First-principles data

Ba$_{3}$TaTi$_{2}$O$_{9}$ (P4/mmm), at 3 GPa by r2SCAN → a 4.014 angstrom, unit-cell parameter c 12.08 angstrom, ρ$_{calc}$ 7.105 g/cm3, average nearest-neighbor distance 2.146 angstrom, d$_{min}$(Ta–first shell) 1.987 angstrom, maximum distance from Ta to its first-shell neighbors 2.007 angstrom
plumbous iodide, freestanding sheet by PW91 → electron affinity 3.93 eV